DFT results

[DFT (r2SCAN)] LaYBi2 intermetallic (R-3m), biaxial ε∥ = -1%, (10-10) plane: density of states within about 0.2 eV of the Fermi level = 0.108 states/eV per atom, energy relative to the unstrained cell = 2.077 meV/atom, mean in-plane stress, positive in tension = -0.978 GPa
[DFT (r2SCAN)] Ru2NiAl3 (P-3m1), +1.5% biaxial strain in the (0001) plane: density of states within about 0.2 eV of the Fermi level = 0.223 states/eV per atom, energy relative to the unstrained cell = 7.623 meV/atom, mean in-plane stress, positive in tension = 6.251 GPa
[DFT (LDA)] Cs2VI3F (Immm), +3% uniaxial strain along [010], other dimensions held: density of states within about 0.2 eV of the Fermi level = 0.468 states/eV per atom, spin polarisation near the Fermi level = 100 %, largest spin moment on one atom = 2.911 μB
[rSCAN] titanium ruthenium zinc germanide TiRu4Zn2Ge (P4/mmm): density of states within about 0.2 eV of the Fermi level = 0.876 states/eV per atom
[DFT (PBEsol)] lanthanum silver antimonide LaAgSb2 (P4/nmm): density of states within about 0.2 eV of the Fermi level = 0.270 states/eV per atom
[optB86b-vdW] CaLiBi (I4/mmm): density of states within about 0.2 eV of the Fermi level = 0.290 states/eV per atom
[DFT (LDA)] hafnium iridium silicide HfIr2Si2 (I4/mmm): density of states within about 0.2 eV of the Fermi level = 0.314 states/eV per atom
[hybrid DFT (HSE06)] LaGa3Al intermetallic (I4mm): density of states within about 0.2 eV of the Fermi level = 0.285 states/eV per atom, elastic constant C11 = 66.54 GPa, elastic constant C12 = 86.67 GPa, elastic constant C13 = 53.97 GPa, elastic constant C33 = 120.6 GPa, elastic constant C44 = 51.35 GPa
[DFT (r2SCAN)] Ca2PtAu3 intermetallic (R-3m), at the lattice parameters of Ca2PtNi3: density of states within about 0.2 eV of the Fermi level = 0.429 states/eV per atom, Drude plasma energy (mean over directions) = 4.877 eV, Drude plasma energy (in the basal plane) = 5.119 eV, Drude plasma energy (along c) = 4.352 eV, resistivity times mean free path, ρλ (mean over directions) = 12.32 10⁻¹⁶ Ω m², resistivity times mean free path, ρλ (in the basal plane) = 11.32 10⁻¹⁶ Ω m²
[vdW-DF3-opt1] HfTaAu intermetallic (P4/nmm): density of states within about 0.2 eV of the Fermi level = 0.789 states/eV per atom
[AM05] barium ruthenium carbide BaRu2C2 (I4/mmm), at the lattice parameters of BaFe2C2: density of states within about 0.2 eV of the Fermi level = 0.665 states/eV per atom
[DFT (PBEsol)] antiperovskite La3InO (Pm-3m): density of states within about 0.2 eV of the Fermi level = 0.594 states/eV per atom, shear modulus (Hill average) = 40.40 GPa, Young's modulus (Hill average) = 102.4 GPa, elastic constant C11 = 135.0 GPa, elastic constant C12 = 42.70 GPa, elastic constant C44 = 36.97 GPa
[DFT (r2SCAN)] Li2Hg2PSb (R3m): density of states within about 0.2 eV of the Fermi level = 0.065 states/eV per atom, shear modulus (Hill average) = 23.83 GPa, Young's modulus (Hill average) = 61.26 GPa, elastic constant C11 = 78.23 GPa, elastic constant C12 = 33.68 GPa, elastic constant C13 = 27.99 GPa
[HSE06+D3(BJ)] 1T-tantalum(IV) selenide (P-3m1), under uniaxial strain of +2% in the [1-100] direction, other dimensions fixed: density of states within about 0.2 eV of the Fermi level = 0.399 states/eV per atom, mean Fermi velocity = 6.733 10⁵ m/s, energy relative to the unstrained cell = 4.425 meV/atom, uniaxial stress, positive in tension = 3.428 GPa
[DFT (LDA)] Ti2PtLiIn2 intermetallic (P-6m2), at the lattice parameters of Ti2PtPdIn2: density of states within about 0.2 eV of the Fermi level = 0.786 states/eV per atom
[MS0] Sc2Ru4ZnGa intermetallic (P4/mmm): density of states within about 0.2 eV of the Fermi level = 1.061 states/eV per atom
[DFT (LDA)] Co4Ni intermetallic (Immm): density of states within about 0.2 eV of the Fermi level = 1.189 states/eV per atom, spin polarisation near the Fermi level = -71.47 %, largest spin moment on one atom = 1.595 μB
[vdW-DF2] iridium nickel silicide Ir4NiSi2 (R-3m), biaxial ε∥ = +4.5%, (0001) plane: density of states within about 0.2 eV of the Fermi level = 0.659 states/eV per atom
[DFT (r2SCAN)] famatinite (Cu3SbS4), +2% uniaxial strain parallel to [100]: density of states within about 0.2 eV of the Fermi level = 0.156 states/eV per atom, energy relative to the unstrained cell = 1.260 meV/atom, uniaxial stress, positive in tension = 1.039 GPa
[SCAN+rVV10] ordered Si0.5Ge0.375Sn0.125 (Cm), -3% (001) biaxial strain, out-of-plane dimension fixed: density of states within about 0.2 eV of the Fermi level = 0.032 states/eV per atom
[DFT (r2SCAN)] ordered Sn0.3Si0.7 (I-4m2), +3% uniaxial strain parallel to [110] (remark: doubtful: the average over energy may be far from the value at the Fermi level itself, and can even change the other way): density of states within about 0.2 eV of the Fermi level = 0.122 states/eV per atom
[hybrid DFT (HSE06)] hafnium cobalt nitride Hf2CoN (Cmcm), -0.8% uniaxial strain parallel to [010]: density of states within about 0.2 eV of the Fermi level = 0.360 states/eV per atom, energy relative to the unstrained cell = 0.664 meV/atom, uniaxial stress, positive in tension = -2.077 GPa
[r2SCAN+rVV10] Zr2PtPd intermetallic (Cmmm): density of states within about 0.2 eV of the Fermi level = 1.001 states/eV per atom, mean Fermi velocity = 4.520 10⁵ m/s
[r2SCAN+SOC] Ti3CuAl2 intermetallic (P4/mmm): density of states within about 0.2 eV of the Fermi level = 0.774 states/eV per atom